Simulation summary

We ran MPB, on r2SCAN with the gap of HSE06 on hawleyite (cadmium sulfide) and found that its least pitch of two waveguides at 1550 nm is 1875 nm.